Computed values

## trigonal Gd1 Lu1 O3 (space group P3m1)
HSE06 results
net moment: 1.40 μB/atom

## hexagonal FeSe (space group P63/mmc), +1.5% biaxial strain in the (0001) plane
LDA results
net moment: 1.15 μB/atom

## trigonal Bi2 Cr1 V1 (space group P-3m1), +1.6% (0001) biaxial strain
PBE results
net moment: 1.25 μB/atom

## rhombohedral Co3 Fe1 S8 (space group R-3)
r2SCAN results
net moment: 0.25 μB/atom

## trigonal Co1 Cu1 Pd1 (space group P-3m1)
WC results
net moment: 0.64 μB/atom

## hexagonal manganese selenide (space group P6<sub>3</sub>/mmc), +0.5% strain applied along the [0001] axis
LDA results
net moment: 0.00 μB/atom

## vanadium diselenide, 2D sheet
LDA results
remark: doubtful
net moment: 0.08 μB/atom

## tetragonal Hf1 O6 Ru1 Sn2 (space group P4/mmm)
revPBE results
net moment: 0.13 μB/atom

## rhombohedral Ce1 H4 La1 (space group R-3m)
r2SCAN results
net moment: 0.17 μB/atom

## Nb4TiC2N3 (space group P-6m2)
rSCAN results
net moment: 0.02 μB/atom

## orthorhombic Co2 Fe1 Mn1 Ni4 (space group Pmm2), uniaxial strain ∥ [001]: +1%, transverse dimensions constant
PBEsol results
net moment: 1.31 μB/atom

## rhombohedral Cr4 S3 Se3 (space group R3), -0.8% strain applied along the [0001] axis
PBE results
net moment: 0.00 μB/atom